DFT results

Within DFT (r2SCAN), CdTe [F-43m] (in compression along [100], other stresses relaxed) (remark: past the first instability in r2SCAN) is found to have a shortest interatomic distance d(Cd–Te) at the highest stress for pairs that were neighbours before straining of 2.85 Å and a max. Cd-Te interatomic distance at max. stress (zero-strain neighbor list) of 2.85 Å.